Calculated properties

When vanadium interstitial in amorphous Ta₂N (relaxed from the largest voids, site-averaged) is calculated with PBEsol on r2SCAN geometries (remark: the same calculation in r2SCAN missed its lab check; a learned potential made the glass; the glass settled further at some sites; single hops understate the barrier to diffusion), the Em of the easiest single hop is 1.65 eV and the solution energy at the saddle point of the lowest-barrier hop, relative to bulk V is 1.10 eV.
When an extra B atom in amorphous Hf41Si11N48 (relaxed from the largest voids, mean over sites) is calculated with RPBE on r2SCAN geometries (remark: the same calculation in r2SCAN missed its lab check; a learned potential made the glass; single hops understate the barrier to diffusion), the Em of the easiest single hop is 0.82 eV and the solution energy at the saddle point of the lowest-barrier hop, relative to bulk B is 1.40 eV.
When Mg_i in amorphous Ti₃₈B₂₅N₃₇ (relaxed from the largest voids, site-averaged) is calculated with PBEsol on r2SCAN geometries (remark: the same calculation in r2SCAN missed its lab check; a learned potential made the glass; other atoms move most in some hops; single hops understate the barrier to diffusion), the Em of the easiest single hop is 1.42 eV and the solution energy at the saddle point of the lowest-barrier hop, relative to bulk Mg is 0.95 eV.
We ran r2SCAN on Mg_i in amorphous Ni₅₀Zr₅₀ (relaxed from the largest voids, site-averaged) (remark: this method missed its lab check; a learned potential made the glass; single hops understate the barrier to diffusion) and found that its Em of the easiest single hop is 1.18 eV.
We ran RPBE on r2SCAN geometries on Zr_i in amorphous Ti₃₅Al₁₅N₅₀ (relaxed from the largest voids, site-averaged) (remark: the same calculation in r2SCAN missed its lab check; a learned potential made the glass; the glass settled further at some sites; single hops understate the barrier to diffusion) and found that its Em of the easiest single hop is 1.90 eV.
When Pt_i in amorphous Ni₅₅W₄₅ (relaxed from the largest voids, site-averaged) is calculated with r2SCAN (remark: this method missed its lab check; a learned potential made the glass; other atoms move most in some hops; single hops understate the barrier to diffusion), the Em of the easiest single hop is 2.27 eV.
When an extra Zn atom in amorphous Hf41Si11N48 (relaxed from the largest voids, mean over sites) is calculated with r2SCAN (remark: this method missed its lab check; a learned potential made the glass; some hops don't start from their lowest state; other atoms move most in some hops; single hops understate the barrier to diffusion), the Em of the easiest single hop is 0.98 eV and the solution energy at the saddle point of the lowest-barrier hop, relative to bulk Zn is 1.78 eV.
When Zn_i in amorphous Ru₅₀Ti₅₀ (relaxed from the largest voids, site-averaged) is calculated with PBEsol on r2SCAN geometries (remark: the same calculation in r2SCAN missed its lab check; a learned potential made the glass; some hops don't start from their lowest state; single hops understate the barrier to diffusion), the Em of the easiest single hop is 1.05 eV.